With DFT-HSE06, we obtain for a neutral Ni interstitial in monoclinic Cu$_{2}$NiSiO$_{5}$ in C2/m, no. 12 (36-atom supercell) (remark: doubtful: the run may have ended in a false, metastable or unconverged electronic or spin state) a theoretical widest gap near the Fermi level of 2.015 eV, a theoretical gap between filled and empty levels of 2.015 eV and a net spin moment of the cell of 14 μB. Calculations on the tetragonal V$_{3}$B$_{2}$(1 0 0) surface in P4/mbm, no. 127 (11.4-Å-thick slab) with DFT (LDA) yield a work function of 4.45 eV. Calculations on triclinic CuCoCl$_{3}$Br in P1, no. 1 with MACE-MPA-0 (machine-learned potential) yield a shear modulus (Hill average) of 3.67 GPa, a Young's modulus (Hill average) of 9.10 GPa, a Poisson's ratio (Hill average) of 0.240, a longitudinal speed of sound in a polycrystal of 1.931 km/s, a transverse speed of sound in a polycrystal of 1.130 km/s and an elastic Debye temperature of 120.4 K. With PET-OMAD-S (machine-learned potential), we obtain for the tetragonal Nb$_{5}$Ga$_{3}$(1 0 1) surface in I4/mcm, no. 140 (4.5-Å-thick slab) a surface energy of 2.06 J/m². Experiment gives MgSiO3 (enstatite, Pbca) a band gap of 8.8 eV (300 K, normal-incidence specular reflectance). Calculations on high-pressure clinoenstatite (MgSiO3) in C2/c with PBE0 yield a theoretical widest gap near the Fermi level of 7.410 eV and a theoretical gap between filled and empty levels of 7.410 eV. Calculations on Pb incorporated on the Cu sublattice (site 1 of 2) in enargite-type Cu$_{3}$SbS$_{4}$ (substitution level 1/12) with DFT-PBEsol yield a substitution energy of 0.39 eV. With DFT-r2SCAN, we obtain for tetragonal Ti$_{3}$GaN in P4/mbm, no. 127 a lattice constant a of 5.650 Å, a lattice constant c of 4.280 Å, a density of 5.527 g/cm³, a mean distance to the nearest neighbour of 2.185 Å and a shortest distance between two atoms of 2.031 Å. With PBEsol+DMFT, we obtain for Nb incorporated on the Ta sublattice in rhombohedral Ta$_{2}$Mn$_{3}$Ge in R-3m, no. 166 (substitution level 1/8) a largest lasting moment of a d shell in the paramagnet of 1.238 μB and a largest instantaneous moment of a d shell of 2.314 μB.